Calculated properties

Crystal; System; Theory; Remark; Result
N on O's site in amorphous In-Ga oxide (In:Ga = 2:1); at an O site originally bonded to In at 2.12 Å, In at 2.15 Å, In at 2.24 Å, In at 2.26 Å; HSE06; "a learned potential made the glass; not checked against measurements, and a related check on crystals missed; a single hole may be bound too weakly; one site in one model"; U_eff -0.50 eV
interstitial H near the interface of pseudomorphic Si on Si0.75Ge0.25(001); 8.2 Å deep in Si0.75Ge0.25 from interface 1, bonded to 2 Si in the +1 charge state and to 1 Si in the -1 state; HSE06; "one site in one model; this method missed its lab check"; effective correlation energy U (negative for negative-U behavior), charge state 0 -0.46 eV
an O vacancy near the interface of amorphous Al2O3 on amorphous InGa3Zn2O8; 4.0 Å into the amorphous InGa3Zn2O8 from interface 1, at a site bonded to 2 Ga + 1 In; HISS; "one site in one model; a nearby site is lower; a lower state of another sort isn't counted; not converged with the cell's size; a lower structure may be missing; the same calculation in HSE06 missed its lab check"; effective correlation energy U (negative for negative-U behavior), charge state +1 -0.80 eV
Si DB with three Si nearest neighbours near the interface of Si(001)/SiO2/ZrO2; 0.7 Å deep in Si, interface 4, bottom Si(001)/SiO2 interface; HSE06; "one site in one model; this method failed its lab check"; effective correlation energy U (negative for negative-U behavior), charge state 0 0.85 eV
one N atom replacing one O atom in amorphous In-Ga-Zn oxide (In:Ga:Zn atomic ratio 5:1:6); O site with Zn–O bonds of 2.02 and 2.24 Å and In–O bonds of 2.14 and 2.36 Å before substitution; HISS; "a learned potential made the glass; not checked against measurements, and a related check on crystals missed; a single hole may be bound too weakly; one site in one model"; U_eff -0.25 eV
oxygen interstitial (O_i) in low-density amorphous InGaZnO4, density 5.53 g/cc; site forming a peroxide in charge state 0, one O bonded to Zn (2.09 Å) and In (2.12 Å), the other to Zn (2.14 Å) and In (2.15 Å); HSE06 (relaxed in HSE06); "a learned potential made the glass; not checked against measurements, and a related check on crystals missed; one site in one model"; U_eff -0.60 eV
self-trapped holes (a peroxide at charge +2) in amorphous In-Ga oxide (In:Ga = 1:1); on atoms within a few Å of an O site at the top of the valence band, originally bonded to In at 2.04 Å, In at 2.10 Å, In at 2.11 Å; HSE06 (relaxed in HSE06); "a learned potential made the glass; not checked against measurements, and a related check on crystals missed; one site in one model"; U_eff -0.20 eV
V_O near the interface of m-HfO2 (001) over amorphous SiO2; at a depth of 4.8 Å in amorphous SiO2 from interface 1, 2-fold coordinated by Si; HISS; "one site in one model; the same calculation in HSE06 missed its lab check"; effective correlation energy U (negative for negative-U behavior), charge state +1 -0.71 eV
single N-for-O substitution in amorphous-phase Ga2O3; O site, d(Ga–O) = 1.81, 1.89, 1.90 Å in the defect-free cell; HSE06 (relaxed in HSE06); "a learned potential made the glass; not checked against measurements, and a related check on crystals missed; one site in one model"; U_eff -0.04 eV
an O vacancy near the interface of amorphous Al2O3 on bixbyite In2O3(001); 4.7 Å into the bixbyite In2O3 from interface 1, at a site bonded to 4 In; r2SCAN; "one site in one model; the same calculation in HSE06 missed its lab check"; effective correlation energy U (negative for negative-U behavior), charge state +1 0.18 eV
O vacancy near the o-Hf0.5Zr0.5O2(100)/a-Al2O3 interface; 0.0 Å deep in the a-Al2O3 layer measured from interface 1, bonded to 2 Al, 1 Hf and 1 Zr; r2SCAN; "one site in one model; the same calculation in HSE06 missed its lab check"; effective correlation energy U (negative for negative-U behavior), charge state 0 0.76 eV
N vacancy near the interface of Si3N4 on the polar faces of GaN; 1.4 Å into the GaN from interface 1 (Ga-face (0001) GaN against Si3N4), site bonded to 4 Ga; r2SCAN; "one site in one model; the same calculation in HSE06 missed its lab check"; "effective correlation energy U (negative for negative-U behavior), charge state +2 -0.08 eV; effective correlation energy U (negative for negative-U behavior), charge state +1 2.50 eV; effective correlation energy U (negative for negative-U behavior), charge state 0 0.26 eV"
interstitial H near the interface of nitrided SiO2 on 4H-SiC(11-20); 6.8 Å into the 4H-SiC from interface 2, bonded to 1 C at charge +1, bonded to 4 Si at charge -1; TASK; "one site in one model; the same calculation in HSE06 missed its lab check"; effective correlation energy U (negative for negative-U behavior), charge state 0 -1.47 eV
interstitial O2 in an amorphous In–Ga–Zn oxide with atomic ratio In:Ga:Zn = 2:1:2; at a site beside a void where it rests at charge 0 as a triplet O2 molecule, with O bonded to Zn at 2.35 Å, and O bonded to In at 2.56 Å; HISS; "a learned potential made the glass; not checked against measurements, and a related check on crystals missed; one site in one model"; U_eff 0.15 eV
oxygen interstitial (O_i) in a-In-Ga-Zn-O with In:Ga:Zn = 4:2:3; at a site where it rests at charge 0 as a peroxide ion, with O bonded to In at 2.12 Å, In at 2.20 Å, In at 2.55 Å, and O bonded to Zn at 1.94 Å, In at 2.18 Å, Ga at 2.23 Å; HISS; "a learned potential made the glass; not checked against measurements, and a related check on crystals missed; a single hole may be bound too weakly; one site in one model; includes a lasting rearrangement of the glass"; U_eff -1.11 eV
interstitial oxygen in amorphous indium gallium oxide (In:Ga = 1:5); at a site where it rests at charge 0 as a peroxide ion, with O bonded to Ga at 1.88 Å, In at 2.13 Å, and O bonded to Ga at 1.86 Å; DD-PBE0; "a learned potential made the glass; not checked against measurements, and a related check on crystals missed; a single hole may be bound too weakly; one site in one model; includes a lasting rearrangement of the glass"; U_eff -0.78 eV
Si4O5N2/Si(001); Si dangling bond (backed by three Si, a centre of the Pb family) near the interface, in the silicon, 0.9 Å away from interface 1; HSE06; "one site in one model; this method failed its lab check"; effective correlation energy U (negative for negative-U behavior), charge state 0 1.23 eV
oxygen interstitial (O_i) in a-In-Ga-Zn-O with In:Ga:Zn = 3:1:2; at a site where it rests at charge 0 as a peroxide ion, with O bonded to Ga at 1.95 Å, Zn at 2.38 Å, and O bonded to Zn at 1.98 Å, In at 2.40 Å, In at 2.50 Å; HISS; "a learned potential made the glass; not checked against measurements, and a related check on crystals missed; a single hole may be bound too weakly; one site in one model; includes a lasting rearrangement of the glass"; U_eff -0.71 eV
(O2)_i in a-InZnO (In:Zn = 1:1); averaged over sites bordering voids; DD-PBE0; "a learned potential made the glass; not checked against measurements, and a related check on crystals missed; the sites that gave a value needn't be typical"; U_eff 0.35 eV
interstitial O in amorphous Ga-Zn oxide (Ga:Zn = 2:1); at a site where it rests at charge 0 as a peroxide ion, with O bonded to Ga at 1.86 Å, Ga at 1.92 Å, and O bonded to Ga at 2.04 Å, Zn at 2.11 Å; HSE06 (relaxed in HSE06); "a learned potential made the glass; not checked against measurements, and a related check on crystals missed; one site in one model; a lower form of another sort isn't counted"; U_eff -0.61 eV
V_O near the a-HfO2/a-InGaZnO4 interface; a-InGaZnO4 side, 1.4 Å from interface 1, local coordination 1 Ga + 2 Zn; HSE06; "one site in one model; includes a wider rearrangement of the stack; the carrier is trapped on other atoms nearby; not converged with the cell's size; a lower structure may be missing; this method missed its lab check"; effective correlation energy U (negative for negative-U behavior), charge state +1 -0.61 eV
one N atom replacing one O atom in amorphous In-Ga-Zn oxide (In:Ga:Zn atomic ratio 3:1:1); O site with d(O–Ga) = 1.83 Å and d(O–In) = 2.07, 2.20 Å in the defect-free cell; HSE06; "a learned potential made the glass; not checked against measurements, and a related check on crystals missed; a single hole may be bound too weakly; one site in one model"; U_eff 0.48 eV
(O2)_i in a-InZnO (In:Zn = 1:2); averaged over sites bordering voids; HSE06; "a learned potential made the glass; not checked against measurements, and a related check on crystals missed"; U_eff 0.41 eV
O vacancy close to the Al0.25Ga0.75N(0001)/Al2O3 interface; 1.7 Å deep in a-Al2O3 on N-face Al0.25Ga0.75N (000-1), interface 2, 3 Al neighbours; r2SCAN; "one site in one model; the defect moves or rebonds away from this site; a lower structure may be missing; the same calculation in HSE06 missed its lab check"; effective correlation energy U (negative for negative-U behavior), charge state +1 -0.83 eV